Simulation summary

formula, space group, system, method, remark, result
non-crystalline Al2O3 carrying 7.2 OH per nm² of surface, -, "O atom (bonded to C and Si) of intact adsorbed SiPh(OMe)3, coverage 0.45 per nm²", HSE06 ΔSCF on r²SCAN+rVV10 geometries, "its lab check passed, but had no case like this; one small patch, and a learned potential made the glass; the surface is metastable, as it has a lower form", "O 1s BE (vs. E_vac of the adsorbate-free surface, one-point calibration to experiment) 537.96 eV; binding energy offset of the oxygen 1s photoemission peak from the substrate's own peak 1.97 eV"
ZnTe, F-43m, Be on Zn's site, DD-RSH-CAM, -, sole stable charge state 0.00 e
rutile O2Ti, -, "Pt_Ti center, charge -1, spin 1/2, about D2h symmetry, nucleus: O with 2 Ti at 1.87 to 1.88 Å and 1 Pt at 2.08 Å, 2.08 Å from the atom with the most spin, mean of 2 alike", PBEsol on HSE06 geometries, -, ¹⁷O hyperfine coupling (A_xx + A_yy + A_zz)/3 -62.5 MHz; anisotropic ¹⁷O hyperfine coupling constant b (A∥ = a + 2b) -3.79 MHz; electric quadrupole interaction constant eQV_zz/h of O-17 -5.03 MHz; local spin population from Voronoi analysis 0.044 electrons
amorphous InZnO_x (In/Zn = 1/1), -, "O atom (bonded to 4 Zn; 3.01 Å from the defect) at interstitial H (charge -1; as H on metal; nearest metals Zn at 1.7 Å, Zn at 1.8 Å, Zn at 2.8 Å, Zn at 3.1 Å and In at 3.5 Å)", DFT-r2SCAN, such values missed their lab check; a learned potential made the glass; usually not the lowest form at this charge, oxygen-17 quadrupolar coupling C_Q 2.52 MHz; asymmetry parameter η of the electric field gradient tensor 0.51
Zr at the coincidence interface of Rh(111) with O-terminated α-quartz SiO2(0001), -, "substituting for Rh 0.3 Å from the interface plane, one solute atom per 0.81 nm², matched at 13:4 surface cells, rotated by 13.9°, SiO2 strained by -1.5% and -1.5%", DFT-r2SCAN, "not checked against measurements; an idealized interface, with no sites tried inside the SiO2", "dopant or impurity segregation energy, bulk Rh substitutional site as zero (negative if trapped) -2.45 eV"
free-standing single-layer hexagonal BN, -, "recoil ejection of B from the surface, kick 50° from the outward normal at a random open azimuth to the B atom, which has 3 B-N bonds to the surface and is outermost, 4.06 nm² cell at 0 K", r²SCAN molecular dynamics, it probably has to squeeze past another atom, recoil energy at the ejection threshold 19.9 eV; ratio of the threshold recoil energy T_th to the fixed-atom removal energy E_rem 1.18
a bilayer of boron phosphide on MoSSe (S-Mo-Se from the bottom) in AbA Bc stacking, -, "sites lettered from the bottom, anions in capitals, strained to a common lattice", HSE06 on r²SCAN+rVV10 geometries, not checked against measurements, calculated band gap E_g 1.32 eV
2×1-reconstructed Si(001) with all other surface sites terminated by H, -, "reaction Ga(CH3)2* + H* → GaCH3* + CH4(g) (elimination from an adsorbed fragment; the group's CH3 leaves with the other site's H, and its Ga atom bonds to that site) at neighbouring atoms of two dimers in one row (Si-Ga(CH3)2 and Si-H), 2.36 nm² cell", r²SCAN+rVV10, not checked against measurements, "energy barrier 1.82 eV; reverse activation barrier E_a,r with respect to the adsorbed products 1.57 eV"